loss of one F atom from adsorbed MoOF to the Mo(111) surface, leaving MoO* and F* | RPBE//rev-vdW-DF2 | barrier height from the adsorbed reactant to the transition state 0.15 eV
decomposition of the PF adsorbate to F and P adatoms on ruthenium (0001) | rev-vdW-DF2 (remark: this method missed its lab check) | barrier height from the adsorbed reactant to the transition state 0.87 eV